Q: What does PBEsol give for ZnIn4As4S in R3m, rhombohedral (fixed ZnIn4P4S cell)?
A: The lowest Γ-point phonon frequency excluding acoustic modes (imaginary reported as negative) is 26.72 1/cm.

Q: What does HSE06 give for TiO in P-62m (+4.5% biaxial strain in the (0001) plane)?
A: The lowest Γ-point phonon frequency excluding acoustic modes (imaginary reported as negative) is 251.3 1/cm.

Q: What does Stillinger-Weber (force field) give for Cd5HgS4Se2 in P3m1, trigonal?
A: The lowest Γ-point phonon frequency excluding acoustic modes (imaginary reported as negative) is 35.73 1/cm.

Task: estimate the HSE06 result for YBS3 in C2/m, monoclinic (biaxially strained by +0.75% in the (001) plane).
Answer: lowest Γ-point phonon frequency excluding acoustic modes (imaginary reported as negative) 103.8 1/cm

Task: estimate the LDA result for Pb4Si3C in P3m1, trigonal.
Answer: lowest Γ-point phonon frequency excluding acoustic modes (imaginary reported as negative) 31.36 1/cm

Q: What does rVV10 give for SbSeCl in C2/m, monoclinic (biaxially strained by +3% in the (100) plane)?
A: The lowest Γ-point phonon frequency excluding acoustic modes (imaginary reported as negative) is 16.77 1/cm.

Q: What does PBEsol give for Ge6S5Se in P-3m1?
A: The lowest Γ-point phonon frequency excluding acoustic modes (imaginary reported as negative) is -88.25 1/cm.

Q: What does PBEsol give for Fe2NiSn in F-43m, cubic?
A: The lowest Γ-point phonon frequency excluding acoustic modes (imaginary reported as negative) is 181.9 1/cm.

Task: estimate the r2SCAN result for Cs2BaMnBr6 in P-3m1, trigonal.
Answer: lowest Γ-point phonon frequency excluding acoustic modes (imaginary reported as negative) 13.27 1/cm

Q: What does PET-MAD-S 1.6 (machine-learned potential) give for CuAgGeS2Te in Cm, monoclinic?
A: The lowest Γ-point phonon frequency excluding acoustic modes (imaginary reported as negative) is 38.60 1/cm.

Task: estimate the r2SCAN result for In2Al5P3As4 in R3m (-1.5% uniaxial strain along [0001]).
Answer: lowest Γ-point phonon frequency excluding acoustic modes (imaginary reported as negative) 38.00 1/cm, orientationally averaged electronic relative permittivity ε_r,∞ 8.412, mean long-wavelength refractive index 2.900 and optical anisotropy Δn (n_e − n_o) -0.011

Task: estimate the LDA result for CsMg4PAs2 in P4/mmm, tetragonal (+2% (100) biaxial strain, out-of-plane dimension fixed).
Answer: lowest Γ-point phonon frequency excluding acoustic modes (imaginary reported as negative) 35.18 1/cm